Simulation summary

layered hexagonal phase of Al0.67Sc0.33N with a gadolinium cation fraction of 16.7%, constrained to stay flat, no applied stress, one SQS realization with cell contents Al24Sc16Gd8N48 / DFT-LDA (remark: the same calculation in HSE06 missed its lab check; 4f levels left out) / computed energy gap (counting any defect levels): 0.79 eV
Gd,Sc-codoped polar orthorhombic (Pca2_1) HfO2 with Gd on 3.12% and Sc on 3.12% of the cation sites and compensating vacancies on 1.56% of the O sites, stress-free, one Hf30GdScO63 SQS, most favourable unconstrained ferroelectric reversal path identified in a cell of 32 f.u. / HSE06 on r2SCAN+rVV10 geometries (remark: 4f levels left out) / computed energy gap (at the transition state): 5.04 eV
SrTiO3/BaTiO3 superlattice (perovskite structure, (111) orientation), 3 and 1 cation planes in turn, stress-free, space group Cm / HSE06 on r2SCAN+rVV10 geometries (remark: not checked against measurements) / computed energy gap: 3.51 eV
ZnO (wurtzite), (0001) film, ε_xx = ε_yy = +2% / G0W0@r2SCAN on r2SCAN+rVV10 geometries (remark: the same calculation in HSE06 missed its lab check; an electronic state is unsure) / computed energy gap: 3.08 eV
polar orthorhombic (Pca21) Hf0.5Zr0.5O2 with Ti on 9.38% of the cation sites, stress-free, one quasi-random Zr15Hf14Ti3O64 cell / DFT-LDA (remark: not checked against measurements) / computed energy gap (counting any defect levels): 3.01 eV
layered hexagonal GaN co-doped with 4.17 cat% Mg and 4.17 cat% Ti, held flat, no applied stress, one SQS realization with cell contents Ga44Mg2Ti2N48 / HSE06 on r2SCAN+rVV10 geometries (remark: this method missed its lab check) / computed energy gap (counting any defect levels): 2.81 eV
nonpolar orthorhombic Pbcn polymorph of HfO2 in which La occupies 6.25% of the metal positions and F occupies 3.12% of the anion positions, no applied stress, one SQS realization with cell contents Hf30La2O62F2 / HSE06 on r2SCAN+rVV10 geometries (remark: not checked against measurements) / computed energy gap (counting any defect levels): 6.50 eV
P21/c-phase Hf0.5Zr0.5O2 with 3.12% of cation sites Al, 3.12% of cation sites Ga and 1.56% of O sites vacant to compensate charge, no applied stress, one SQS realization with cell contents Hf15Zr15AlGaO63 / r2SCAN meta-GGA (remark: not checked against measurements) / computed energy gap (counting any defect levels): 4.23 eV